formula, space group, case, method, remark, engineering tensile strain at the peak stress [%]
RuAl, Pm-3m, "in tension along [210], other stresses relaxed", PBEsol, not checked against measurements; in r2SCAN an instability sets in before the peak, 17.5
VC, Fm3̄m, "in tension along [100], other stresses relaxed", RPBE, not checked against measurements; in r2SCAN an instability sets in before the peak, 17.5
ZrN, Fm-3m, "in tension along [221], other stresses relaxed", RPBE, not checked against measurements, 30
Ni₂Si, Pnma, "Co2Si-type structure, axes b < a < c, in tension along [100], other stresses relaxed", r²SCAN, not checked against measurements, 6.6
NiSi₂, Fm3̄m, "fluorite-type structure, in tension along [110], other stresses relaxed", r²SCAN, not checked against measurements; in r2SCAN an instability sets in before the peak, 22.5
Al₂Pt, Fm3̄m, "fluorite-type structure, in tension along [210], other stresses relaxed", r²SCAN, not checked against measurements; in r2SCAN an instability sets in before the peak, 32.5